Relaxed structures from a DFT study of these cases:
- a 2-atom Ag cluster on β-Si3N4(10-10) with 4.5 NH2 and 4.5 NH per nm²
- a single Ag adatom on β-Si3N4(10-10) with 4.5 NH2 and 4.5 NH per nm²
- a 3-atom Ag cluster on β-Si3N4(10-10) with 4.5 NH2 and 4.5 NH per nm²
- a 4-atom Ag cluster on β-Si3N4(10-10) with 4.5 NH2 and 4.5 NH per nm²
- a 5-atom Ag cluster on β-Si3N4(10-10) with 4.5 NH2 and 4.5 NH per nm²
- a 6-atom Ag cluster on β-Si3N4(10-10) with 4.5 NH2 and 4.5 NH per nm²

They can include metastable forms and reference structures, such as a clean host or a free molecule. Learned potentials proposed many of the starting structures, and made any amorphous part.

A slab (Ag5H30N54Si36, net moment 1 μB), relaxed in r2SCAN+rVV10 with the first 48 atoms held:
125
Lattice="11.5584 0 0 -1.5723 11.451 0 0 0 27.6" pbc="T T F"
H 10.956 0.417 2
H 8.768 2.326 2
H 6.58 4.234 2
H 4.391 6.142 2
H 2.203 8.051 2
H 0.014 9.96 2
H 4.838 0.961 3.159
H 2.649 2.87 3.159
H 0.461 4.778 3.159
H 9.831 6.686 3.159
H 7.642 8.595 3.159
H 5.454 10.504 3.159
Si 10.872 0.317 3.477
Si 8.683 2.225 3.477
Si 6.495 4.134 3.477
Si 4.306 6.042 3.477
Si 2.118 7.951 3.477
Si -0.071 9.859 3.477
N 5.232 0.477 3.956
N 9.247 0.663 3.975
N 3.044 2.386 3.956
N 7.058 2.571 3.975
N 0.855 4.294 3.956
N 4.87 4.48 3.975
N 10.225 6.203 3.956
N 2.681 6.388 3.975
N 8.037 8.111 3.956
N 0.493 8.297 3.975
N 5.848 10.02 3.956
N 9.863 10.205 3.975
N 0.355 1.511 4.179
N 9.725 3.42 4.179
N 7.536 5.328 4.179
N 5.348 7.237 4.179
N 3.159 9.145 4.179
N 0.971 11.054 4.179
Si 1.998 1.186 4.629
Si -0.19 3.095 4.629
Si 9.18 5.004 4.629
Si 6.991 6.912 4.629
Si 4.803 8.82 4.629
Si 2.614 10.729 4.629
Si 6.138 1.516 4.997
Si 3.95 3.425 4.997
Si 1.761 5.333 4.997
Si -0.427 7.242 4.997
Si 8.943 9.15 4.997
Si 6.754 11.059 4.997
N 7.254 0.599 5.948
N 0.69 6.322 5.947
N 10.061 8.232 5.939
N 7.872 10.141 5.938
N 5.07 2.516 5.955
N 2.885 4.42 5.954
N 2.108 1.278 6.361
N -0.075 3.192 6.36
N 9.287 5.087 6.351
N 7.099 7.004 6.352
N 4.902 8.911 6.351
N 2.725 10.824 6.36
Si 3.242 0.374 7.316
Si 1.055 2.285 7.316
Si 10.425 4.192 7.311
Si 8.24 6.099 7.296
Si 6.045 8.014 7.295
Si 3.857 9.918 7.311
Si 7.388 0.732 7.673
Si 5.205 2.657 7.685
Si 3.021 4.564 7.684
Si 0.817 6.465 7.672
Si 10.193 8.372 7.659
Si 8.004 10.282 7.658
N 9.033 0.407 8.144
N 2.458 6.145 8.146
N 0.271 8.049 8.144
N 9.653 9.962 8.112
N 6.848 2.312 8.15
N 4.666 4.244 8.192
N 4.161 1.446 8.287
N 1.98 3.351 8.28
N -0.222 5.261 8.284
N 9.157 7.164 8.258
N 6.956 9.085 8.256
N 4.772 10.981 8.294
N 0.153 1.264 8.407
N 9.532 3.173 8.402
N 7.35 5.071 8.373
N 5.142 6.999 8.374
N 2.964 8.9 8.403
N 0.776 10.798 8.405
Si 7.887 3.502 8.846
Si 3.511 7.317 8.846
Si -0.865 11.135 8.84
Si 10.065 1.594 8.857
Si 5.733 5.449 8.852
Si 1.326 9.214 8.857
H 4.963 10.654 9.234
H 4.267 1.181 9.255
H 1.954 3.195 9.277
H -0.451 5.286 9.27
H 9.143 7.015 9.265
H 6.889 8.981 9.268
N 9.914 1.387 10.559
N 7.633 3.395 10.557
N 5.794 5.505 10.608
N 3.448 7.037 10.555
N 1.156 9.032 10.56
N -1.051 10.908 10.587
H 9.342 0.644 10.942
H 7.672 2.46 10.937
H 2.518 6.949 10.94
H 0.488 8.377 10.947
H 0.111 0.277 11.027
H 6.162 4.631 10.983
H 4.879 5.739 10.993
H -0.177 10.626 11.023
H 8.221 4.003 11.121
H 3.982 7.688 11.124
Ag 9.039 9.215 11.074
H 10.029 2.153 11.202
Ag 7.236 7.15 11.161
H 1.918 9.22 11.192
Ag 9.833 6.728 11.904
Ag 6.465 9.667 11.897
Ag 8.174 8.23 13.544

A slab (Ag5H30N54Si36, net moment 1 μB), relaxed in PBEsol with the first 48 atoms held:
125
Lattice="11.5584 0 0 -1.5723 11.451 0 0 0 27.6" pbc="T T F"
H 10.956 0.417 2
H 8.768 2.326 2
H 6.58 4.234 2
H 4.391 6.142 2
H 2.203 8.051 2
H 0.014 9.96 2
H 4.838 0.961 3.159
H 2.649 2.87 3.159
H 0.461 4.778 3.159
H 9.831 6.686 3.159
H 7.642 8.595 3.159
H 5.454 10.504 3.159
Si 10.872 0.317 3.477
Si 8.683 2.225 3.477
Si 6.495 4.134 3.477
Si 4.306 6.042 3.477
Si 2.118 7.951 3.477
Si -0.071 9.859 3.477
N 5.232 0.477 3.956
N 9.247 0.663 3.975
N 3.044 2.386 3.956
N 7.058 2.571 3.975
N 0.855 4.294 3.956
N 4.87 4.48 3.975
N 10.225 6.203 3.956
N 2.681 6.388 3.975
N 8.037 8.111 3.956
N 0.493 8.297 3.975
N 5.848 10.02 3.956
N 9.863 10.205 3.975
N 0.355 1.511 4.179
N 9.725 3.42 4.179
N 7.536 5.328 4.179
N 5.348 7.237 4.179
N 3.159 9.145 4.179
N 0.971 11.054 4.179
Si 1.998 1.186 4.629
Si -0.19 3.095 4.629
Si 9.18 5.004 4.629
Si 6.991 6.912 4.629
Si 4.803 8.82 4.629
Si 2.614 10.729 4.629
Si 6.138 1.516 4.997
Si 3.95 3.425 4.997
Si 1.761 5.333 4.997
Si -0.427 7.242 4.997
Si 8.943 9.15 4.997
Si 6.754 11.059 4.997
N 7.255 0.599 5.945
N 5.067 2.51 5.945
N 2.88 4.417 5.953
N 0.693 6.336 5.962
N 10.07 8.245 5.963
N 7.872 10.142 5.955
N 2.108 1.283 6.355
N -0.082 3.184 6.365
N 9.296 5.088 6.371
N 7.115 7.001 6.368
N 4.928 8.906 6.357
N 2.739 10.824 6.357
Si 3.257 0.39 7.304
Si 1.061 2.287 7.322
Si 10.436 4.194 7.334
Si 8.252 6.106 7.333
Si 6.063 8.014 7.325
Si 3.881 9.923 7.308
Si 7.397 0.747 7.667
Si 5.208 2.661 7.668
Si 3.018 4.556 7.682
Si 0.832 6.481 7.697
Si 10.213 8.394 7.7
Si 8.016 10.295 7.684
N 9.036 0.43 8.146
N 6.861 2.344 8.111
N 4.668 4.242 8.154
N 2.476 6.137 8.16
N 0.301 8.07 8.212
N 9.656 9.978 8.173
N 4.162 1.463 8.278
N 1.965 3.361 8.305
N -0.217 5.272 8.327
N 9.174 7.174 8.313
N 6.976 9.085 8.3
N 4.788 10.992 8.287
N 0.172 1.277 8.429
N 5.175 7.003 8.442
N 2.996 8.89 8.393
N 0.787 10.822 8.385
N 9.552 3.175 8.458
N 7.36 5.089 8.45
Si 10.092 1.578 8.89
Si 7.903 3.494 8.87
Si 5.707 5.416 8.885
Si 3.519 7.316 8.876
Si 1.378 9.277 8.875
Si -0.839 11.148 8.885
H 0.076 4.866 9.217
H 9.396 6.815 9.24
H 4.147 1.308 9.298
H 2.079 3.108 9.296
H 6.994 8.893 9.301
H 4.88 10.751 9.283
N 9.96 1.267 10.583
N 7.658 3.239 10.619
N 5.587 5.161 10.605
N 3.228 7.168 10.584
N 1.451 9.35 10.638
N -0.848 10.905 10.608
H 7.04 4.018 10.95
H 4.772 4.625 10.93
H 3.045 6.221 10.934
H 9.073 0.937 10.977
H 1.82 8.451 11.001
H 0.521 9.616 11.015
H 9.764 11.043 10.98
H 1.33 0.14 11.081
Ag 6.331 1.483 11.088
H 8.535 3.207 11.144
Ag 2.939 10.925 11.136
H 5.72 5.976 11.205
H 3.865 7.665 11.215
H 10.534 1.768 11.262
Ag 3.75 2.002 11.7
Ag 1.961 3.872 11.773
Ag 5.479 10.482 11.858

A slab (Ag5H30N54Si36, net moment 1 μB), relaxed in rev-vdW-DF2 with the first 48 atoms held:
125
Lattice="11.5584 0 0 -1.5723 11.451 0 0 0 27.6" pbc="T T F"
H 10.956 0.417 2
H 8.768 2.326 2
H 6.58 4.234 2
H 4.391 6.142 2
H 2.203 8.051 2
H 0.014 9.96 2
H 4.838 0.961 3.159
H 2.649 2.87 3.159
H 0.461 4.778 3.159
H 9.831 6.686 3.159
H 7.642 8.595 3.159
H 5.454 10.504 3.159
Si 10.872 0.317 3.477
Si 8.683 2.225 3.477
Si 6.495 4.134 3.477
Si 4.306 6.042 3.477
Si 2.118 7.951 3.477
Si -0.071 9.859 3.477
N 5.232 0.477 3.956
N 9.247 0.663 3.975
N 3.044 2.386 3.956
N 7.058 2.571 3.975
N 0.855 4.294 3.956
N 4.87 4.48 3.975
N 10.225 6.203 3.956
N 2.681 6.388 3.975
N 8.037 8.111 3.956
N 0.493 8.297 3.975
N 5.848 10.02 3.956
N 9.863 10.205 3.975
N 0.355 1.511 4.179
N 9.725 3.42 4.179
N 7.536 5.328 4.179
N 5.348 7.237 4.179
N 3.159 9.145 4.179
N 0.971 11.054 4.179
Si 1.998 1.186 4.629
Si -0.19 3.095 4.629
Si 9.18 5.004 4.629
Si 6.991 6.912 4.629
Si 4.803 8.82 4.629
Si 2.614 10.729 4.629
Si 6.138 1.516 4.997
Si 3.95 3.425 4.997
Si 1.761 5.333 4.997
Si -0.427 7.242 4.997
Si 8.943 9.15 4.997
Si 6.754 11.059 4.997
N 7.256 0.6 5.95
N 5.069 2.51 5.951
N 2.88 4.416 5.956
N 0.691 6.332 5.965
N 10.068 8.24 5.966
N 7.871 10.14 5.959
N 2.102 1.278 6.361
N -0.086 3.183 6.368
N 9.291 5.091 6.374
N 7.109 7.004 6.371
N 4.917 8.904 6.361
N 2.73 10.822 6.363
Si 3.253 0.39 7.317
Si 1.058 2.288 7.329
Si 10.433 4.196 7.34
Si 8.249 6.109 7.339
Si 6.059 8.017 7.332
Si 3.876 9.924 7.319
Si 7.401 0.754 7.676
Si 5.213 2.666 7.678
Si 3.022 4.561 7.687
Si 0.836 6.484 7.702
Si 10.216 8.399 7.704
Si 8.016 10.3 7.69
N 6.867 2.351 8.131
N 9.041 0.437 8.158
N 4.673 4.248 8.168
N 2.484 6.146 8.16
N 0.307 8.077 8.214
N 9.661 9.985 8.172
N 4.168 1.463 8.285
N 1.976 3.359 8.304
N -0.212 5.273 8.322
N 9.172 7.182 8.312
N 6.973 9.091 8.307
N 4.791 10.996 8.29
N 2.999 8.902 8.429
N 0.791 10.833 8.423
N 0.177 1.286 8.452
N 9.554 3.183 8.471
N 7.362 5.1 8.47
N 5.177 7.012 8.459
Si 10.095 1.587 8.91
Si 7.908 3.507 8.894
Si 5.708 5.425 8.905
Si 3.521 7.32 8.895
Si 1.375 9.278 8.903
Si -0.843 11.152 8.905
H 4.09 1.359 9.302
H 2.02 3.154 9.308
H -0.043 4.961 9.279
H 9.258 6.931 9.295
H 6.895 8.98 9.317
H 4.84 10.786 9.291
N 9.956 1.292 10.604
N 5.581 5.178 10.627
N 3.228 7.141 10.6
N -0.892 10.876 10.626
N 7.693 3.258 10.653
N 1.423 9.318 10.673
H 3.024 6.197 10.938
H 9.097 0.924 11.013
H 7.115 4.037 11.018
H 4.772 4.647 10.961
H 1.78 8.422 11.038
H 9.71 10.943 10.983
H 1.24 0.111 11.147
H 0.495 9.566 11.05
Ag 6.304 1.503 11.186
H 8.581 3.19 11.154
H 5.732 5.986 11.229
H 3.858 7.619 11.247
Ag 2.912 10.921 11.239
H 10.559 1.752 11.285
Ag 3.668 2.031 11.785
Ag 1.68 3.763 11.833
Ag 5.511 10.438 11.881

A slab (Ag5H30N54Si36, net moment 1 μB), relaxed in PBEsol with the first 48 atoms held:
125
Lattice="11.5584 0 0 -1.5723 11.451 0 0 0 27.6" pbc="T T F"
H 10.956 0.417 2
H 8.768 2.326 2
H 6.58 4.234 2
H 4.391 6.142 2
H 2.203 8.051 2
H 0.014 9.96 2
H 4.838 0.961 3.159
H 2.649 2.87 3.159
H 0.461 4.778 3.159
H 9.831 6.686 3.159
H 7.642 8.595 3.159
H 5.454 10.504 3.159
Si 10.872 0.317 3.477
Si 8.683 2.225 3.477
Si 6.495 4.134 3.477
Si 4.306 6.042 3.477
Si 2.118 7.951 3.477
Si -0.071 9.859 3.477
N 5.232 0.477 3.956
N 9.247 0.663 3.975
N 3.044 2.386 3.956
N 7.058 2.571 3.975
N 0.855 4.294 3.956
N 4.87 4.48 3.975
N 10.225 6.203 3.956
N 2.681 6.388 3.975
N 8.037 8.111 3.956
N 0.493 8.297 3.975
N 5.848 10.02 3.956
N 9.863 10.205 3.975
N 0.355 1.511 4.179
N 9.725 3.42 4.179
N 7.536 5.328 4.179
N 5.348 7.237 4.179
N 3.159 9.145 4.179
N 0.971 11.054 4.179
Si 1.998 1.186 4.629
Si -0.19 3.095 4.629
Si 9.18 5.004 4.629
Si 6.991 6.912 4.629
Si 4.803 8.82 4.629
Si 2.614 10.729 4.629
Si 6.138 1.516 4.997
Si 3.95 3.425 4.997
Si 1.761 5.333 4.997
Si -0.427 7.242 4.997
Si 8.943 9.15 4.997
Si 6.754 11.059 4.997
N 2.884 4.424 5.944
N 0.689 6.317 5.942
N 10.062 8.233 5.944
N 7.26 0.612 5.966
N 5.077 2.516 5.957
N 7.872 10.144 5.959
N 2.13 1.279 6.372
N -0.05 3.208 6.364
N 9.29 5.095 6.355
N 7.089 7.001 6.354
N 4.913 8.907 6.368
N 2.735 10.811 6.37
Si 3.246 0.348 7.325
Si 1.052 2.277 7.321
Si 10.431 4.198 7.313
Si 8.234 6.104 7.304
Si 6.048 8.001 7.327
Si 3.86 9.9 7.338
Si 7.398 0.744 7.706
Si 5.234 2.659 7.685
Si 3.022 4.567 7.667
Si 0.827 6.464 7.665
Si 10.196 8.366 7.672
Si 8.007 10.268 7.695
N 4.654 4.23 8.144
N 2.467 6.136 8.138
N 0.293 8.049 8.109
N 9.033 0.398 8.193
N 6.858 2.331 8.224
N 9.654 9.941 8.167
N 4.152 1.452 8.328
N -0.171 5.226 8.287
N 9.158 7.158 8.275
N 6.947 9.075 8.318
N 4.749 10.999 8.33
N 0.159 1.248 8.392
N 9.539 3.16 8.376
N 2.081 3.261 8.351
N 7.326 5.089 8.381
N 5.156 6.986 8.431
N 2.969 8.883 8.447
N 0.778 10.796 8.434
H 2.823 2.567 8.651
Si 10.082 1.596 8.884
Si 7.933 3.553 8.893
Si 5.7 5.4 8.88
Si 3.514 7.294 8.895
Si 1.315 9.208 8.889
Si -0.875 11.128 8.895
H 4.531 0.986 9.157
H 5.056 10.582 9.211
H -0.368 5.242 9.3
H 9.006 7.131 9.298
H 7.131 8.76 9.285
Ag 1.436 3.74 10.43
N 9.868 1.548 10.605
N 8.016 3.644 10.647
N 5.611 5.076 10.578
N 3.287 7.104 10.598
N 1.085 8.957 10.628
N -1.022 10.953 10.594
H 4.682 4.853 10.942
H 2.745 6.291 10.921
H 9.905 0.612 11.01
H 8.462 2.784 11.017
H 7.073 3.829 11.028
H 1.936 8.512 11.019
H 9.968 10.198 10.995
H 10.534 2.155 11.107
H 0.817 9.829 11.099
H 0.694 0.285 11.229
Ag 9.264 5.431 11.224
H 6.083 5.756 11.185
H 4.075 7.29 11.219
Ag -0.568 7.475 11.187
Ag 8.333 7.965 11.559
Ag 0.196 5.083 12.213

A slab (Ag5H30N54Si36, net moment 1 μB), relaxed in rev-vdW-DF2 with the first 48 atoms held:
125
Lattice="11.5584 0 0 -1.5723 11.451 0 0 0 27.6" pbc="T T F"
H 10.956 0.417 2
H 8.768 2.326 2
H 6.58 4.234 2
H 4.391 6.142 2
H 2.203 8.051 2
H 0.014 9.96 2
H 4.838 0.961 3.159
H 2.649 2.87 3.159
H 0.461 4.778 3.159
H 9.831 6.686 3.159
H 7.642 8.595 3.159
H 5.454 10.504 3.159
Si 10.872 0.317 3.477
Si 8.683 2.225 3.477
Si 6.495 4.134 3.477
Si 4.306 6.042 3.477
Si 2.118 7.951 3.477
Si -0.071 9.859 3.477
N 5.232 0.477 3.956
N 9.247 0.663 3.975
N 3.044 2.386 3.956
N 7.058 2.571 3.975
N 0.855 4.294 3.956
N 4.87 4.48 3.975
N 10.225 6.203 3.956
N 2.681 6.388 3.975
N 8.037 8.111 3.956
N 0.493 8.297 3.975
N 5.848 10.02 3.956
N 9.863 10.205 3.975
N 0.355 1.511 4.179
N 9.725 3.42 4.179
N 7.536 5.328 4.179
N 5.348 7.237 4.179
N 3.159 9.145 4.179
N 0.971 11.054 4.179
Si 1.998 1.186 4.629
Si -0.19 3.095 4.629
Si 9.18 5.004 4.629
Si 6.991 6.912 4.629
Si 4.803 8.82 4.629
Si 2.614 10.729 4.629
Si 6.138 1.516 4.997
Si 3.95 3.425 4.997
Si 1.761 5.333 4.997
Si -0.427 7.242 4.997
Si 8.943 9.15 4.997
Si 6.754 11.059 4.997
N 2.88 4.425 5.947
N 0.686 6.318 5.948
N 10.06 8.233 5.95
N 7.253 0.607 5.968
N 5.071 2.511 5.961
N 7.868 10.14 5.959
N 2.105 1.279 6.377
N -0.076 3.208 6.37
N 9.265 5.092 6.362
N 7.064 6.996 6.36
N 4.887 8.904 6.372
N 2.71 10.808 6.374
Si 3.221 0.349 7.335
Si 1.026 2.28 7.328
Si 10.407 4.199 7.326
Si 8.207 6.102 7.317
Si 6.021 8 7.336
Si 3.835 9.9 7.346
Si 7.38 0.744 7.71
Si 5.214 2.658 7.694
Si 3.004 4.571 7.674
Si 0.811 6.47 7.676
Si 10.182 8.37 7.682
Si 7.99 10.269 7.698
N 4.636 4.233 8.144
N 2.452 6.143 8.146
N 0.279 8.057 8.126
N 9.016 0.401 8.183
N 6.842 2.334 8.227
N 9.636 9.946 8.179
N 4.133 1.45 8.334
N -0.194 5.234 8.294
N 9.138 7.16 8.281
N 6.929 9.075 8.317
N 4.731 11 8.329
N 0.127 1.266 8.412
N 9.514 3.177 8.412
N 2.045 3.276 8.359
N 7.298 5.1 8.413
N 5.128 7 8.456
N 2.943 8.899 8.471
N 0.749 10.81 8.455
H 2.768 2.591 8.689
Si 10.044 1.601 8.898
Si 7.899 3.558 8.919
Si 5.664 5.41 8.899
Si 3.482 7.308 8.92
Si 1.287 9.224 8.918
Si -0.906 11.145 8.911
H 4.454 1.023 9.205
H -0.389 5.242 9.301
H 8.952 7.159 9.293
H 7.044 8.815 9.306
H 4.954 10.647 9.261
N 9.748 1.498 10.606
Ag 1.433 3.651 10.554
N 5.507 5.093 10.597
N 3.217 7.129 10.62
N -1.066 10.999 10.62
N 7.922 3.643 10.679
N 1.025 9.015 10.661
H 4.57 4.842 10.916
H 9.676 0.555 10.987
H 6.978 3.843 11.042
H 2.675 6.325 10.952
H 9.836 10.32 11.015
H 8.327 2.781 11.072
H 1.855 8.599 11.105
H 0.7 9.88 11.107
H 0.602 0.374 11.207
H 10.366 2.066 11.195
H 5.908 5.793 11.228
Ag 9.169 5.459 11.316
H 3.961 7.367 11.273
Ag -0.655 7.507 11.278
Ag 8.191 8.03 11.632
Ag 0.138 5.062 12.302

A slab (Ag6H30N54Si36), relaxed in r2SCAN+rVV10 with the first 48 atoms held:
126
Lattice="11.5584 0 0 -1.5723 11.451 0 0 0 27.6" pbc="T T F"
H 10.956 0.417 2
H 8.768 2.326 2
H 6.58 4.234 2
H 4.391 6.142 2
H 2.203 8.051 2
H 0.014 9.96 2
H 4.838 0.961 3.159
H 2.649 2.87 3.159
H 0.461 4.778 3.159
H 9.831 6.686 3.159
H 7.642 8.595 3.159
H 5.454 10.504 3.159
Si 10.872 0.317 3.477
Si 8.683 2.225 3.477
Si 6.495 4.134 3.477
Si 4.306 6.042 3.477
Si 2.118 7.951 3.477
Si -0.071 9.859 3.477
N 5.232 0.477 3.956
N 9.247 0.663 3.975
N 3.044 2.386 3.956
N 7.058 2.571 3.975
N 0.855 4.294 3.956
N 4.87 4.48 3.975
N 10.225 6.203 3.956
N 2.681 6.388 3.975
N 8.037 8.111 3.956
N 0.493 8.297 3.975
N 5.848 10.02 3.956
N 9.863 10.205 3.975
N 0.355 1.511 4.179
N 9.725 3.42 4.179
N 7.536 5.328 4.179
N 5.348 7.237 4.179
N 3.159 9.145 4.179
N 0.971 11.054 4.179
Si 1.998 1.186 4.629
Si -0.19 3.095 4.629
Si 9.18 5.004 4.629
Si 6.991 6.912 4.629
Si 4.803 8.82 4.629
Si 2.614 10.729 4.629
Si 6.138 1.516 4.997
Si 3.95 3.425 4.997
Si 1.761 5.333 4.997
Si -0.427 7.242 4.997
Si 8.943 9.15 4.997
Si 6.754 11.059 4.997
N 7.257 0.603 5.948
N 5.072 2.511 5.947
N 2.881 4.418 5.942
N 0.685 6.321 5.948
N 10.06 8.237 5.953
N 7.877 10.14 5.955
N -0.086 3.186 6.348
N 2.11 1.277 6.352
N 9.286 5.097 6.363
N 7.099 7.006 6.363
N 4.907 8.905 6.355
N 2.724 10.817 6.351
Si 3.248 0.373 7.303
Si 1.056 2.286 7.295
Si 10.429 4.189 7.308
Si 8.238 6.109 7.317
Si 6.043 8.01 7.318
Si 3.856 9.914 7.306
Si 7.384 0.734 7.673
Si 5.195 2.648 7.671
Si 3.006 4.557 7.664
Si 0.816 6.456 7.672
Si 10.198 8.386 7.681
Si 8.008 10.281 7.686
N 4.653 4.238 8.13
N 2.46 6.135 8.145
N 0.279 8.04 8.144
N 9.022 0.409 8.15
N 6.845 2.33 8.16
N 9.658 9.969 8.184
N 4.164 1.438 8.267
N 1.966 3.353 8.258
N -0.222 5.251 8.294
N 9.157 7.175 8.283
N 6.964 9.074 8.288
N 4.771 10.981 8.271
N 0.153 1.268 8.369
N 9.534 3.154 8.383
N 7.341 5.087 8.423
N 5.146 6.99 8.41
N 2.965 8.896 8.397
N 0.787 10.794 8.383
Si 10.082 1.574 8.845
Si 7.914 3.51 8.831
Si 5.695 5.407 8.849
Si 1.324 9.219 8.844
Si 3.499 7.317 8.853
Si -0.834 11.17 8.855
H -0.052 4.946 9.247
H 4.136 1.29 9.273
H 1.867 3.281 9.27
H 9.164 6.997 9.276
H 6.765 9.076 9.281
H 4.725 10.85 9.279
N 9.99 1.32 10.539
N 7.867 3.36 10.599
N 5.504 5.158 10.59
N 3.377 7.055 10.558
N 1.082 9.06 10.555
N -0.784 11.192 10.611
H 4.66 5.707 10.831
H 2.569 6.558 10.916
H 0.907 8.122 10.885
H 9.166 0.916 10.972
H 8.791 3.271 11.005
H -0.331 10.345 10.959
H 9.854 11.331 11.016
Ag 6.621 1.577 11.108
H 7.352 4.089 11.069
H 6.231 5.612 11.139
H 1.798 9.483 11.14
Ag 2.104 1.483 11.213
H 10.555 1.861 11.183
H 3.663 7.794 11.19
Ag 4.188 3.155 11.28
Ag 1.548 4.088 11.628
Ag 5.261 10.442 11.784
Ag 4.465 0.417 11.926

A slab (Ag6H30N54Si36), relaxed in r2SCAN+rVV10 with the first 48 atoms held:
126
Lattice="11.5584 0 0 -1.5723 11.451 0 0 0 27.6" pbc="T T F"
H 10.956 0.417 2
H 8.768 2.326 2
H 6.58 4.234 2
H 4.391 6.142 2
H 2.203 8.051 2
H 0.014 9.96 2
H 4.838 0.961 3.159
H 2.649 2.87 3.159
H 0.461 4.778 3.159
H 9.831 6.686 3.159
H 7.642 8.595 3.159
H 5.454 10.504 3.159
Si 10.872 0.317 3.477
Si 8.683 2.225 3.477
Si 6.495 4.134 3.477
Si 4.306 6.042 3.477
Si 2.118 7.951 3.477
Si -0.071 9.859 3.477
N 5.232 0.477 3.956
N 9.247 0.663 3.975
N 3.044 2.386 3.956
N 7.058 2.571 3.975
N 0.855 4.294 3.956
N 4.87 4.48 3.975
N 10.225 6.203 3.956
N 2.681 6.388 3.975
N 8.037 8.111 3.956
N 0.493 8.297 3.975
N 5.848 10.02 3.956
N 9.863 10.205 3.975
N 0.355 1.511 4.179
N 9.725 3.42 4.179
N 7.536 5.328 4.179
N 5.348 7.237 4.179
N 3.159 9.145 4.179
N 0.971 11.054 4.179
Si 1.998 1.186 4.629
Si -0.19 3.095 4.629
Si 9.18 5.004 4.629
Si 6.991 6.912 4.629
Si 4.803 8.82 4.629
Si 2.614 10.729 4.629
Si 6.138 1.516 4.997
Si 3.95 3.425 4.997
Si 1.761 5.333 4.997
Si -0.427 7.242 4.997
Si 8.943 9.15 4.997
Si 6.754 11.059 4.997
N 0.687 6.323 5.942
N 10.073 8.239 5.93
N 7.87 10.136 5.942
N 7.253 0.594 5.952
N 5.066 2.511 5.961
N 2.88 4.412 5.959
N 2.093 1.266 6.363
N -0.091 3.169 6.356
N 9.304 5.109 6.359
N 7.092 7.009 6.36
N 4.887 8.91 6.351
N 2.707 10.817 6.361
Si 3.218 0.356 7.325
Si 1.033 2.26 7.323
Si 10.413 4.166 7.311
Si 8.221 6.074 7.293
Si 6.009 8 7.297
Si 3.831 9.903 7.317
Si 10.205 8.385 7.641
Si 7.374 0.721 7.682
Si 5.192 2.645 7.696
Si 3.006 4.546 7.694
Si 0.815 6.449 7.664
Si 7.994 10.282 7.661
N 0.261 8.031 8.137
N 9.642 9.95 8.105
N 9.018 0.391 8.161
N 6.833 2.299 8.167
N 4.652 4.233 8.209
N 2.44 6.125 8.153
N 4.144 1.43 8.285
N 1.944 3.344 8.285
N -0.254 5.264 8.27
N 9.086 7.217 8.302
N 6.976 9.037 8.278
N 4.775 10.95 8.283
N 0.132 1.244 8.416
N 9.512 3.152 8.386
N 7.326 5.056 8.362
N 5.112 6.987 8.37
N 2.941 8.885 8.408
N 0.752 10.785 8.426
H 8.319 7.812 8.659
Si 10.048 1.583 8.886
Si 7.874 3.489 8.864
Si 5.716 5.447 8.879
Si 3.482 7.301 8.87
Si 1.304 9.202 8.878
Si -0.894 11.12 8.881
H -0.127 5.005 9.248
H 6.626 9.197 9.228
H 4.138 1.263 9.281
H 1.874 3.232 9.288
H 4.813 10.755 9.282
Ag 9.743 6.603 10.355
N 9.898 1.409 10.578
N 7.635 3.405 10.573
N 5.795 5.537 10.629
N 3.382 7.001 10.561
N 1.096 9.028 10.58
N -1.111 10.883 10.616
H 7.619 2.465 10.946
H 2.493 6.688 10.931
H 0.652 8.183 10.925
H 9.31 0.694 10.99
H 6.194 4.679 11.011
H 4.873 5.74 11.011
H -0.267 10.489 11.03
H 0.154 0.282 11.078
H 8.293 3.952 11.124
H 10.091 2.178 11.205
H 3.817 7.674 11.186
H 1.877 9.268 11.174
Ag 7.118 7.279 11.34
Ag 8.868 9.287 11.283
Ag 6.142 9.853 11.536
Ag -0.151 5.191 11.919
Ag 9.469 7.059 12.872
